Calculated properties

Task: estimate the r2SCAN+rVV10 result for melt-quenched amorphous 20.4Ga2O3–20.4In2O3–40.8SiO2–18.3ZnO (mol%) (remark: a learned potential made the glass).
Answer: harmonic lattice specific heat C_V at 100 K 0.203 J g⁻¹ K⁻¹, harmonic lattice specific heat C_V at 150 K 0.299 J g⁻¹ K⁻¹, harmonic lattice specific heat C_V at 200 K 0.374 J g⁻¹ K⁻¹, harmonic lattice specific heat C_V at 250 K 0.433 J g⁻¹ K⁻¹, harmonic lattice specific heat C_V at 300 K 0.479 J g⁻¹ K⁻¹ and harmonic lattice specific heat C_V at 400 K 0.542 J g⁻¹ K⁻¹